Computed values

the aqueous conversion of [Cu(CHN4)(H2O)2] (T-shaped, singlet, ligand bound by 1 ring N) to [Cu(CHN4)(H2O)] (linear, singlet, ligand bound by 1 ring N) (balanced by liquid water; ligand, in any protonation state: tetrazolate) was studied in PBE0-D3(BJ)/SMD//B3LYP-D4 with no outer waters (remark: not checked against measurements; a structure keeps a stray imaginary mode), where its standard Gibbs energy change at 25 °C equals -5.9 kJ/mol.
Within ωB97M-V/SMD//B3LYP-D4 with no outer waters, the aqueous conversion of [Bi(HO2)2(H2O2)(OH)] (distorted seesaw, singlet, ligand bound by 2 O and 1 OH, protonated at O ×3 and coordinated O) to [Bi(HO2)2(H2O2)(OH)(H2O)] (square pyramidal, singlet, ligand bound by 2 O and 1 OH, protonated at O ×3 and coordinated O) (balanced by liquid water; ligand, in any protonation state: peroxide) (remark: not checked against measurements) is found to have a standard Gibbs energy change at 25 °C of 13.0 kJ/mol.
the aqueous conversion of [Cd(C2H3O2)(H2O)6]⁺ (pentagonal bipyramidal, singlet, ligand bound by 1 carboxyl O) to [Cd(C2H3O2)(H2O)4]⁺ (octahedral, singlet, ligand bound by 2 carboxyl O) (balanced by liquid water; ligand, in any protonation state: acetate) was studied in PBE0-D3(BJ)/SMD//B3LYP-D4 with no outer waters (remark: not checked against measurements), where its standard Gibbs energy change at 25 °C equals -20.7 kJ/mol.
the aqueous conversion of [Co(C10H12N2O8)(H2O)]²⁻ (capped trigonal prismatic, quartet, ligand bound by 2 amine N and 4 carboxyl O) to [Co(C10H12N2O8)]²⁻ (octahedral, quartet, ligand bound by 2 amine N and 4 carboxyl O) (balanced by liquid water; ligand, in any protonation state: ethylenediaminetetraacetate) was studied in ωB97M-V/SMD//B3LYP-D4 with no outer waters (remark: not checked against measurements), where its standard Gibbs energy change at 25 °C equals -10.0 kJ/mol.
Within r²SCAN-D4/SMD//B3LYP-D4 with no outer waters, the formation of trigonal bipyramidal [ReO2Cl2(OH)] (singlet) from distorted octahedral [ReO2Cl2(OH)(H2O)] (singlet) in water (balanced with H2O(l)) (remark: not checked against measurements) is found to have a standard Gibbs energy change at 25 °C of 22.0 kJ/mol.
the aqueous conversion of [Al(HSO3)(OH)(H2O)4]⁺ (octahedral, singlet, ligand bound by 1 O, protonated at O) to [Al(SO3)(H2O)4]⁺ (octahedral, singlet, ligand bound by 2 O) (balanced by liquid water; ligand, in any protonation state: sulfite) was studied in PBE0-D3(BJ)/SMD//B3LYP-D4 with no outer waters (remark: not checked against measurements), where its standard Gibbs energy change at 25 °C equals 7.3 kJ/mol.
the aqueous conversion of [In(C6H5O2)(H2O)5]²⁺ (octahedral, singlet, ligand bound by 1 phenolic O, protonated at phenolic O) to [In(C6H5O2)(H2O)6]²⁺ (pentagonal bipyramidal, singlet, ligand bound by 1 phenolic O, protonated at phenolic O) (balanced by liquid water; ligand, in any protonation state: catecholate) was studied in ωB97M-V/SMD//B3LYP-D4 with no outer waters (remark: not checked against measurements), where its standard Gibbs energy change at 25 °C equals 19.5 kJ/mol.
Within LC-ωPBE-D3(BJ)/SMD//B3LYP-D4 with no outer waters, the aqueous conversion of [Zn(NH3)3(H2O)3]²⁺ (distorted octahedral, singlet) to [Zn(NH3)3(H2O)2]²⁺ (trigonal bipyramidal, singlet) (balanced with H2O(l)) (remark: not checked against measurements) is found to have a standard Gibbs energy change at 25 °C of -21.8 kJ/mol.